{"compound": "RbDyS2", "space_group": "R-3m", "system": "Rb vacancy", "method": "DFT-HSE06", "remark": "further charges may be stable; 4f levels left out", "charge-state transition level (+/-) referenced to the VBM [eV]": 0.50, "charge-state transition level (+/-) under the CBM [eV]": 2.69}
{"compound": "BiO4I", "space_group": "Pca21, no. 29", "system": "C-for-O substitution, at (0.15, 0.7, 0.23), Wyckoff 4a", "method": "r²SCAN+rVV10 with HSE06 band edges", "remark": "further charges may be stable", "charge-state transition level (2+/-) referenced to the VBM [eV]": 2.14, "charge-state transition level (2+/-) under the CBM [eV]": 1.40, "charge-state transition level (-/2-) referenced to the VBM [eV]": 2.17, "charge-state transition level (-/2-) under the CBM [eV]": 1.37}
{"compound": "Sc2BaTe4", "space_group": "Pnma, no. 62", "system": "Mg-for-Sc substitution, 4c site (0.06, 0.25, 0.39)", "method": "r²SCAN+rVV10 with HSE06 band edges", "charge-state transition level (0/-) referenced to the VBM [eV]": 0.02, "charge-state transition level (0/-) under the CBM [eV]": 1.02}
{"compound": "YSn2", "space_group": "Cmcm", "system": "(001) surface, ending in half a plane of YSn2 over YSn2", "method": "DFT-r2SCAN", "γ_surf [J/m^2]": 0.99}
{"compound": "α-PbO2-type MgF2", "system": "S-for-F substitution", "method": "r²SCAN with HSE06 band edges", "remark": "further charges may be stable", "spectral width of the emission at T = 300 K (h⁺ capture, initial q = -1) [eV]": 0.85}
{"compound": "(100)-oriented Ga2BaO3S surface", "space_group": "Imm2, no. 44", "system": "terminated by Ba2O2 over Ga2S, from the bulk band edges", "method": "DFT-HSE06", "IP [eV]": 5.15}
{"compound": "rutile GeO2", "system": "pair made of a N-for-O substitution and a Ga-for-Ge substitution", "method": "DFT-r2SCAN", "pairing energy for Ga_{Ge}^{-} + N_{O}^{0} → (Ga_{Ge}–N_{O})^{-} (energy cost of separating the pair) [eV]": -0.18, "pairing energy for Ga_{Ge}^{-} + N_{O}^{-} → (Ga_{Ge}–N_{O})^{2-} (energy cost of separating the pair) [eV]": -0.83}
{"compound": "C7H7NO6Sr", "space_group": "P-1, no. 2", "system": "O monovacancy, 2i position, fractional coordinates 0.35, 0.85, 0.47", "method": "DFT-HSE06", "charge-state transition level (2+/0) referenced to the VBM [eV]": 2.22, "charge-state transition level (2+/0) under the CBM [eV]": 2.54}
{"compound": "AgPO3", "space_group": "P21/c, no. 14", "system": "Cd-for-Ag substitution", "method": "DD-RSH-CAM", "charge-state transition level (+/-) referenced to the VBM [eV]": 4.96, "charge-state transition level (+/-) under the CBM [eV]": 1.03}
{"compound": "spinel Cu2GeO4", "space_group": "I41/amd", "system": "(110) surface, ending in half a plane of Cu2O4 over Ge, Cu2O4, Ge, Cu2O4, Ge and Cu2O4, from the bulk band edges", "method": "DFT-HSE06", "E_vac − E_CBM [eV]": 4.80}
{"compound": "scheelite-type ZrGeO4", "system": "Cl-for-O substitution", "method": "DFT-HSE06", "charge-state transition level (+/-) referenced to the VBM [eV]": 4.92, "charge-state transition level (+/-) under the CBM [eV]": 0.86}
{"compound": "ZrRh0.75Co0.25P", "space_group": "Pnma, no. 62", "system": "random substitutional alloy", "method": "DFT-r2SCAN", "formation energy per atom [eV/atom]": -1.32}
{"compound": "Zn4CdSe4S", "space_group": "Imm2, no. 44", "system": "H interstitial defect", "method": "r²SCAN with HSE06 band edges", "charge-state transition level (+/-) referenced to the VBM [eV]": 1.75, "charge-state transition level (+/-) under the CBM [eV]": 0.55}
{"compound": "PtPd3Se8", "space_group": "R-3m, no. 166", "method": "r²SCAN+rVV10", "formation energy per atom [eV/atom]": -0.32}
{"compound": "Na2SiO2(OH)2·4H2O", "space_group": "P-1, no. 2", "system": "H monovacancy, 2i, frac. coords. 0.28 0.92 0.44, growth conditions minimizing the defect's E_form", "method": "r²SCAN+rVV10 with HSE06 band edges", "formation energy with the Fermi level at midgap [eV]": 0.95}
{"compound": "Bi12TiO20", "space_group": "I23", "system": "interstitial H, in the growth that favours it most", "method": "r²SCAN with HSE06 band edges", "formation energy with the Fermi level at midgap [eV]": 0.21}